Hf1 Ir3 Y2 in P4/mmm, tetragonal by MS0 -> formation energy -0.8 eV/atom